* RuIn3 [P42/mnm]: DFT (r2SCAN) thermal pressure at 300 K (a) 2.4 MPa/K, thermal pressure at 300 K (b) 2.4 MPa/K, thermal pressure at 300 K (c) 2.1 MPa/K
* CoGeMn [P3m1]: DFT (r2SCAN) thermal pressure at 300 K (a) 5.8 MPa/K, thermal pressure at 300 K (b) 5.8 MPa/K, thermal pressure at 300 K (c) 2.7 MPa/K
* Y3ScO6 [R-3]: DFT (r2SCAN) thermal pressure at 300 K (a) 3.1 MPa/K, thermal pressure at 300 K (b) 3.1 MPa/K, thermal pressure at 300 K (c) 2.7 MPa/K
* GeSe2 [Fdd2]: r²SCAN+rVV10 thermal pressure at 300 K (a) 0.86 MPa/K, thermal pressure at 300 K (b) 0.78 MPa/K, thermal pressure at 300 K (c) 0.61 MPa/K
* AlB2Fe2 [Cmmm]: DFT (r2SCAN) thermal pressure at 300 K (a) 4.8 MPa/K, thermal pressure at 300 K (b) 4.6 MPa/K, thermal pressure at 300 K (c) 4.9 MPa/K
* As2F2OSr2Ti2 [I4/mmm]: DFT (r2SCAN) thermal pressure at 300 K (a) 2.9 MPa/K, thermal pressure at 300 K (b) 2.9 MPa/K, thermal pressure at 300 K (c) 2.1 MPa/K
* wurtzite aluminium nitride: DFT (r2SCAN) thermal pressure at 300 K (a) 2.1 MPa/K, thermal pressure at 300 K (b) 2.1 MPa/K, thermal pressure at 300 K (c) 1.6 MPa/K
* CdSiP2 [I-42d]: DFT (r2SCAN) thermal pressure at 300 K (a) 1.4 MPa/K, thermal pressure at 300 K (b) 1.4 MPa/K, thermal pressure at 300 K (c) 0.98 MPa/K
* O13Sr5V3 [P63/m]: DFT (r2SCAN) thermal pressure at 300 K (a) 2.4 MPa/K, thermal pressure at 300 K (b) 2.4 MPa/K, thermal pressure at 300 K (c) 2.4 MPa/K
* Ga3Ta5 [I4/mcm]: DFT (r2SCAN) thermal pressure at 300 K (a) 4.1 MPa/K, thermal pressure at 300 K (b) 4.1 MPa/K, thermal pressure at 300 K (c) 4.5 MPa/K
* tetragonal rutile tin(IV) oxide: DFT (r2SCAN) thermal pressure at 300 K (a) 1.9 MPa/K, thermal pressure at 300 K (b) 1.9 MPa/K, thermal pressure at 300 K (c) 2.6 MPa/K
* ordered Cd0.5Zn0.5S [Pmc21]: DFT (r2SCAN) thermal pressure at 300 K (a) 1.3 MPa/K, thermal pressure at 300 K (b) 1.3 MPa/K, thermal pressure at 300 K (c) 1.2 MPa/K
* oP10-chromium tetraboride: DFT (r2SCAN) thermal pressure at 300 K (a) 4.3 MPa/K, thermal pressure at 300 K (b) 4.0 MPa/K, thermal pressure at 300 K (c) 3.8 MPa/K
* perovskite GdO3Ti: r²SCAN+U thermal pressure at 300 K (a) 3.9 MPa/K, thermal pressure at 300 K (b) 5.2 MPa/K, thermal pressure at 300 K (c) 5.0 MPa/K
* VSe (vanadium(II) selenide) [P63/mmc]: DFT (r2SCAN) thermal pressure at 300 K (a) 2.6 MPa/K, thermal pressure at 300 K (b) 2.6 MPa/K, thermal pressure at 300 K (c) 3.1 MPa/K
* alpha-V2O5 [Pmmn]: r²SCAN+rVV10 thermal pressure at 300 K (a) 0.97 MPa/K, thermal pressure at 300 K (b) 1.3 MPa/K, thermal pressure at 300 K (c) 1.7 MPa/K